| Compound | System | Functional | Remark | log10 kf (kf in s⁻¹, ZPE-corrected) at 125 °C | log10 kf (kf in s⁻¹, ZPE-corrected) at 400 °C |
|---|---|---|---|---|---|
| unsaturated Ga bond with As_2O back-bonds near the interface of Al2O3 on cation-terminated In0.5Ga0.5As(001) | 0.5 Å into the In0.5Ga0.5As from interface 2, the lower cation-terminated (001) face of In0.5Ga0.5As against Al2O3, total charge 0, reaction: Ga-Cl + H2O → Ga-OH + HCl | r2SCAN+rVV10 + transition-state theory with a kT/h prefactor | one path at one site in one model; not checked against measurements | -6.1 | 1.9 |